Calculated properties

[r²SCAN+rVV10] tetragonal V2O(PO4) (I4_1/amd, tetragonal): mass per unit volume = 3.97 g cm⁻³, cohesive energy Ec = 6.03 eV/atom, D(EF) = 0.14 per eV per atom
[r2SCAN meta-GGA] Li3Pt2 (R-3m): mass per unit volume = 9.51 g cm⁻³, energy above the convex hull of competing phases = 117 meV per atom, cohesive energy Ec = 3.69 eV/atom, D(EF) = 0.67 per eV per atom
[r²SCAN+rVV10] tetragonal LiCuIn2Se4 (I-4, tetragonal): mass per unit volume = 5.13 g cm⁻³, energy above the convex hull of competing phases = 5 meV per atom, cohesive energy Ec = 3.51 eV/atom
[r²SCAN+U] tetragonal Ca3Mn2O7 (I4/mmm, tetragonal): mass per unit volume = 4.29 g cm⁻³, energy above the convex hull of competing phases = 24 meV per atom